| compound | space group | method | result |
|---|---|---|---|
| Fe5Ga3 | Cmmm | r2SCAN meta-GGA | max. atomic moment 2.78 Bohr magnetons; μ0M 1.50 T; absolute value of the spin polarization at EF 12 %; E(lowest non-FM order) − E(FM) 74 meV per magnetic atom |
| Mn5B3 | I4/mcm | r2SCAN meta-GGA | max. atomic moment 2.22 Bohr magnetons; μ0M 1.38 T; absolute value of the spin polarization at EF 35 %; E(lowest non-FM order) − E(FM) 59 meV per magnetic atom |
| Cu(C4H4N2)(NO3)2·2H2O | C2/c | r²SCAN+rVV10 | max. atomic moment 0.70 Bohr magnetons; μ0M 0.00 T; E(lowest non-FM order) − E(FM) -5 meV per magnetic atom |
| FeAl2Si2 | C2/m | r2SCAN meta-GGA | max. atomic moment 0.93 Bohr magnetons; μ0M 0.00 T; absolute value of the spin polarization at EF 0.00 %; E(lowest non-FM order) − E(FM) -11 meV per magnetic atom |
| Fe3Sn4 | C2/m | r2SCAN meta-GGA | max. atomic moment 2.66 Bohr magnetons; μ0M 0.00 T; absolute value of the spin polarization at EF 0.00 %; E(lowest non-FM order) − E(FM) -18.7 meV per magnetic atom |
| Ag2SnF7 | C2/c | r²SCAN+rVV10 | max. atomic moment 0.48 Bohr magnetons; μ0M 0.00 T; E(lowest non-FM order) − E(FM) -69 meV per magnetic atom |
| Fe4Zn5 | I4/mmm | r2SCAN meta-GGA | max. atomic moment 2.80 Bohr magnetons; μ0M 1.07 T; absolute value of the spin polarization at EF 30 %; E(lowest non-FM order) − E(FM) 15 meV per magnetic atom |
| Mn2VGe | Fm-3m | r2SCAN meta-GGA | max. atomic moment 3.48 Bohr magnetons; μ0M 1.03 T; absolute value of the spin polarization at EF 46 % |